Computed values

r2SCAN+D3(BJ) run on C5H13N3O3 in P-1, +2% biaxial strain parallel to (001) finished: d_max from C to its first coordination shell = 1.317 Å, out-of-plane strain normal to (001) = -1.321 %
PBEsol run on Pt2Ni in P-3m1 finished: E_f = -0.04 eV per atom
PET-OMat-S (machine-learned potential) run on Mn5Co2Ni5 in C2/m finished: minimum optical phonon frequency ω_min at the Γ point (imaginary modes negative) = 143.4 cm-1
PBEsol run on MnCo2Pd9 in P4/mmm finished: calculated band gap = 0.00 eV
HSE06 run on YScC3N6 in Cm finished: energy at which optical absorption first reaches 10 per micrometre = 4.288 eV, reflectance at 589 nm = 14.51 %, n(589 nm) = 2.231, extinction coefficient k at 589 nm = 0.000, n(193 nm) = 2.186, extinction coefficient k at 193 nm = 1.291
vdW-DF-C09 run on α-SnSe in Pnma, under uniaxial strain of -0.75% in the [001] direction finished: CBM effective mass = 0.19 m₀
PET-OMat-S (machine-learned potential) run on Co5Ni3Pt2 in Amm2, applied [010]–[001] shear of +6.75% finished: elastic strain energy = 15.65 meV/atom, shear stress = 6.154 GPa
rMS-RPBEl run on MoAs2 in Cmc21, under an applied pressure of 12 GPa finished: calculated band gap = 0.00 eV [experiment: MoAs2 (C2/m) at ambient pressure: band gap = 0 eV (a metal, no gap)]